Computed values

Crystal, Symmetry, Case, Theory, Remark, Energy of substitution [eV]
cubic Hf3NZn3, #227, "Fe dopant on a Zn site (Fe_Zn) (6-fold site), substitution level 1/12", r2SCAN, doubtful, 0.53
double perovskite AlO6Sr2Ta, #225, "Zn dopant on a Ta site (Zn_Ta), substitution level 1/4", PBEsol, -, 11.25
orthorhombic Al3As3GaP, #25, "Hg dopant on a Ga site (Hg_Ga), substitution level 1/4", SCAN+rVV10, doubtful: it includes the strain energy of another functional's geometry, 1.78
tetragonal Cl5Rb2STa, #107, "As dopant on a S site (As_S), substitution level 1/4", MACE-MPA-0 (machine-learned potential), -, 2.27
tetragonal Al4HfTi2, #139, "In dopant on an Al site (In_Al), substitution level 1/16", r2SCAN, -, 0.60
HfTiS4, -, "Ta substituting for Hf in a sheet, 1 in 6", HSE06, doubtful, 1.94
W2MoAl, Ama2, "Fe substituting for Mo, 1 in 8", PET-OMat-S (machine-learned potential), -, 0.69
FeIn2Se4, I-4, "Bi substituting for Fe, 1 in 5", BEEF-vdW, doubtful: it includes the strain energy of another functional's geometry, 0.18
orthorhombic Ag3Sr2Zn, #69, "Na dopant on a Sr site (Na_Sr) (next to 8 Ag and 4 Zn), substitution level 1/12", BEEF-vdW, doubtful: it includes the strain energy of another functional's geometry, 0.95
orthorhombic BaCuLaS2Se, #63, "Cl dopant on a Se site (Cl_Se), substitution level 1/6", r2SCAN, -, 0.40
Pd6Ge2Sb, P31m, "Al substituting for Sb, 1 in 6", PBEsol, doubtful, -1.37
stannite CdCu2Se4Sn, #121, "Hf dopant on a Sn site (Hf_Sn), substitution level 1/4", SCAN+rVV10, doubtful: it includes the strain energy of another functional's geometry, -2.17
MgAu5Bi, P4/mmm, "Ag substituting for Au (12-fold site), 1 in 20", PET-OMat-S (machine-learned potential), -, 0.18
monoclinic AlH6IO4, #15, "Te dopant on an I site (Te_I), substitution level 1/4", PET-OMat-S (machine-learned potential), -, 2.04
Ba3Sr2In4, P-3m1, "Na substituting for Sr, 1 in 8", r2SCAN, -, 0.78
orthorhombic Cu4Si3Sr2Zn, #21, "Ga dopant on a Si site (Ga_Si) (4-fold site), substitution level 1/9", r2SCAN, -, -0.04
cubic CaO3Si perovskite, -, "Gd dopant on a Ca site (Gd_Ca), substitution level 1/8", MS-B86bl, doubtful: it includes the strain energy of another functional's geometry, 1.78
tetragonal Ag2Si2Y, #139, "Ca dopant on an Y site (Ca_Y), substitution level 1/5", PET-OMat-S (machine-learned potential), -, 0.59
monoclinic Ir2Si2TaZr, #11, "Ge dopant on a Si site (Ge_Si) (9-fold site), substitution level 1/8", MS0, doubtful: it includes the strain energy of another functional's geometry, 0.45
orthorhombic BPd3, #62, "Cu dopant on a Pd site (Cu_Pd) (13-fold site), substitution level 1/24", rev-vdW-DF2, doubtful: it includes the strain energy of another functional's geometry, 0.37
orthorhombic MoSe8Ti2W, #44, "Cl dopant on a Se site (Cl_Se) (site 3 of 4), substitution level 1/16", r2SCAN, doubtful: it includes the strain energy of another functional's geometry, -0.98
rhombohedral OSc3, #167, "Lu dopant on a Sc site (Lu_Sc), substitution level 1/24", r²SCAN+D3(BJ)+SOC, -, 0.20
triclinic C2O2Rb, #2, "Si dopant on a C site (Si_C), substitution level 1/12", LDA, doubtful: it includes the strain energy of another functional's geometry, 0.03
ZB AsGa, -, "Cu dopant on a Ga site (Cu_Ga), substitution level 1/16", HSE06, doubtful: it includes the strain energy of another functional's geometry, 2.36
wolframite InO4Ta, #13, "Al dopant on an In site (Al_In), substitution level 1/8", HSE06, -, -2.90
monoclinic As5Ga2In6Sb3, #6, "Si dopant on an As site (Si_As) (site 3 of 5), substitution level 1/10", PBEsol, -, 1.09
monoclinic HfN6Ta2Zr3, #8, "Cl dopant on a N site (Cl_N) (next to 2 Hf, 2 Ta and 2 Zr), substitution level 1/18", optPBE-vdW, doubtful: it includes the strain energy of another functional's geometry, 4.82
orthorhombic C2HfN5Zr6, #44, "P dopant on a N site (P_N) (site 4 of 5), substitution level 1/10", MS-PBEl, doubtful: it includes the strain energy of another functional's geometry, 2.54
MgO3Si perovskite, -, "Pb dopant on a Mg site (Pb_Mg), substitution level 1/8", TPSS, doubtful: it includes the strain energy of another functional's geometry, 6.69
monoclinic BiSb3Te3, #12, "Se dopant on a Te site (Se_Te) (next to 3 Sb), substitution level 1/18", PET-MAD-S 1.6+D3(BJ) (machine-learned potential), -, -0.12
monoclinic Co4Si5, #11, "Ir dopant on a Co site (Ir_Co) (site 2 of 4), substitution level 1/16", SevenNet-l3i5 (machine-learned potential), -, -0.23
triclinic Cu3Ge5K2O14, #2, "Pb dopant on a Ge site (Pb_Ge) (site 3 of 3), substitution level 1/5", PBEsol, -, 3.34